First-principles data

1. HgZn3S2Te2 (R3m): PET-MAD-S 1.6 (machine-learned potential) (remark: without LO-TO splitting) top optical phonon 320 cm-1
2. ZrTaHf$_{6}$ (No. 38): DFT (PBEsol) (remark: without LO-TO splitting) top optical phonon 175 cm-1
3. NbMoO$_{5}$ (No. 51): DFT (PBEsol) (remark: without LO-TO splitting) top optical phonon 777 cm-1
4. ThBi (No. 166): SOGGA11 (remark: without LO-TO splitting) top optical phonon 127 cm-1
5. Co2O3 (Ia-3): MACE-MPA-0 (machine-learned potential) (remark: without LO-TO splitting) top optical phonon 444 cm-1
6. Mo$_{3}$Cr$_{5}$ (No. 123): MACE-MPA-0 (machine-learned potential) (remark: without LO-TO splitting) top optical phonon 294 cm-1
7. Zr$_{2}$PdNi$_{3}$In$_{2}$ (No. 115): SevenNet-0 (machine-learned potential) (remark: doubtful: it relaxed to a cell whose proportions differ from the given one's by over 8%; without LO-TO splitting) top optical phonon 196 cm-1
8. C$_{3}$H$_{5}$N$_{5}$ (No. 14), pressurized to 1 GPa: PET-OMat-S+D3(BJ) (machine-learned potential) (remark: without LO-TO splitting) top optical phonon 3094 cm-1
9. XeF4 (I4/m), at 8 GPa: PET-OMAD-S+D3(BJ) (machine-learned potential) (remark: without LO-TO splitting) top optical phonon 537 cm-1
10. Ti3MoCo4 (R-3m): PET-OMat-S (machine-learned potential) (remark: without LO-TO splitting) top optical phonon 260 cm-1
11. CoCu$_{4}$In$_{3}$ (No. 156): MACE-MPA-0 (machine-learned potential) (remark: without LO-TO splitting) top optical phonon 220 cm-1
12. Mn$_{2}$NiGe (No. 123): PET-OMat-S (machine-learned potential) (remark: without LO-TO splitting) top optical phonon 282 cm-1
13. BaCa2Ag3O6 (C2/m): MACE-MPA-0 (machine-learned potential) (remark: without LO-TO splitting) top optical phonon 494 cm-1
14. HfAlS$_{2}$ (No. 166): MACE-MPA-0 (machine-learned potential) (remark: without LO-TO splitting) top optical phonon 318 cm-1
15. Hf$_{4}$NiGaN$_{2}$ (No. 187): PET-OMat-S (machine-learned potential) (remark: without LO-TO splitting) top optical phonon 494 cm-1
16. NbReSe$_{4}$ (No. 6): rVV10 (remark: without LO-TO splitting) top optical phonon 312 cm-1
17. YWO4 (Cmmm): SevenNet-l3i5 (machine-learned potential) (remark: without LO-TO splitting) top optical phonon 741 cm-1
18. GeSb2Se4 (I-4m2): DFT (PBEsol) (remark: without LO-TO splitting) top optical phonon 139 cm-1
19. C$_{5}$H$_{6}$O$_{2}$ (No. 14): PET-OMAD-S+D3(BJ) (machine-learned potential) (remark: without LO-TO splitting) top optical phonon 3091 cm-1
20. C$_{8}$H$_{4}$Cl$_{2}$N$_{2}$ (No. 15), pressurized to 2 GPa: rVV10 (remark: without LO-TO splitting) top optical phonon 3125 cm-1
21. ordered In$_{0.5}$Al$_{0.5}$Ni (No. 123): hybrid DFT (HSE06) (remark: without LO-TO splitting) top optical phonon 306 cm-1
22. C$_{4}$Te$_{6}$ (No. 14), pressurized to 2 GPa: r2SCAN+D3(BJ) (remark: without LO-TO splitting) top optical phonon 1416 cm-1
23. ordered CdS$_{0.5}$Te$_{0.5}$ (No. 160): PET-OMAD-S (machine-learned potential) (remark: without LO-TO splitting) top optical phonon 255 cm-1
24. Al5AsSb4 (I-4): SevenNet-0+D3(BJ) (machine-learned potential) (remark: without LO-TO splitting) top optical phonon 304 cm-1